r²SCAN+rVV10 run on ZrCoZn4 (space group Pmma), Cu substituting for Co, 12.5% Cu finished: N(E) within ~0.4 eV of EF = 0.465 states/eV per atom
HSE12 run on MgCo4Ga3 (space group R-3m) finished: N(E) within ~0.4 eV of EF = 0.174 states/eV per atom